O7 Ta2 Th1 in C2/m, No. 12 by DFT-r2SCAN => bulk modulus 187 GPa
Ni3 P3 Zr2 in Pnma, No. 62 by DFT-r2SCAN => density 6.74 g/cm³, energy above competing phases -16 meV/atom, cohesive energy 5.57 eV/atom, states at Fermi level 0.47 per eV per atom
Gd3 Mg1 Ru2 in P4/mmm, No. 123 by DFT-r2SCAN => elongation of the equilibrium shape 1, flatness of the equilibrium shape 1.55, share of the equilibrium shape on its main form of face 45 %, mean surface energy of the equilibrium shape 0.97 J/m², formation energy of a 5 nm particle -0.047 eV per atom, sphericity of the equilibrium shape 0.88
Cu16 Mo7 O32 Os1 in P1, No. 1 by HSEsol => density 5.41 g/cm³, energy above competing phases 74 meV/atom